Within RPBE, P diffusion along the Σ3 (111)[1-10] symmetric tilt grain boundary in bcc Mo (remark: the same calculation in r2SCAN missed its lab check) is found to have a Q = E<sub>f</sub> + E<sub>m</sub> along [1-10] (E<sub>f</sub> = 0 if no defect must form) of 2.11 eV, a Q = E<sub>f</sub> + E<sub>m</sub> along [11-2] (E<sub>f</sub> = 0 if no defect must form) of 2.11 eV, a change in diffusion activation energy from bulk to boundary (direction of lowest activation energy) of -1.51 eV and an activation energy in the easiest direction minus the bulk value, plus the segregation energy of -3.15 eV.
In diffusion along the Σ7 (21-30)[0001] symmetric tilt grain boundary in hcp Ru was studied in RPBE (remark: the same calculation in r2SCAN missed its lab check; may depend on the cell's width), where its Q = E<sub>f</sub> + E<sub>m</sub> along [4-510] (E<sub>f</sub> = 0 if no defect must form) equals 4.25 eV, its change in diffusion activation energy from bulk to boundary (direction of lowest activation energy) equals -1.12 eV and its activation energy in the easiest direction minus the bulk value, plus the segregation energy equals -2.87 eV.
O diffusion in bulk fcc Ag was studied in RPBE (remark: the same calculation in r2SCAN missed its lab check), where its activation energy for diffusion (including any defect formation energy) equals 0.36 eV.
Within r²SCAN+rVV10, C diffusion along the coincidence interface of Cu(111) with two sheets of 2H-MoS2 (19:12 coincidence cell, rotation angle 6.6°, MoS<sub>2</sub> strained by -0.2% and -0.2%) (remark: the same calculation in r2SCAN missed its lab check; an idealized interface) is found to have a Q = E<sub>f</sub> + E<sub>m</sub> along [-101] (E<sub>f</sub> = 0 if no defect must form) of 0.97 eV, a Q = E<sub>f</sub> + E<sub>m</sub> along [1-21] (E<sub>f</sub> = 0 if no defect must form) of 0.97 eV, a change in diffusion activation energy from bulk to boundary (direction of lowest activation energy) of -0.22 eV and an activation energy in the easiest direction minus the bulk value, plus the segregation energy of -0.45 eV.
Mg diffusion along the Mo(110)/Ti-terminated TiN(111) coincidence interface (14:13 coincidence cell, rotation angle 0.8°, TiN strained by 0.2% and -2.7%) was studied in RPBE (remark: the same calculation in r2SCAN missed its lab check; an idealized interface), where its Q = E<sub>f</sub> + E<sub>m</sub> along [-111] (E<sub>f</sub> = 0 if no defect must form) equals 3.74 eV, its Q = E<sub>f</sub> + E<sub>m</sub> along [1-12] (E<sub>f</sub> = 0 if no defect must form) equals 3.74 eV, its change in diffusion activation energy from bulk to boundary (direction of lowest activation energy) equals -0.12 eV and its activation energy in the easiest direction minus the bulk value, plus the segregation energy equals -0.14 eV.
As diffusion along the Σ11 (113)[1-10] symmetric tilt grain boundary in fcc Ir was studied in PBEsol (remark: the same calculation in r2SCAN missed its lab check), where its Q = E<sub>f</sub> + E<sub>m</sub> along [1-10] (E<sub>f</sub> = 0 if no defect must form) equals 2.83 eV.